Computed values

| crystal | space group | functional | formation energy per atom [eV per atom] |
|---|---|---|---|
| TaNbRuPt | Pmmm | DFT (r2SCAN) | -0.49 |
| Mg2Pd3Si2 | R3m | DFT (r2SCAN) | -0.56 |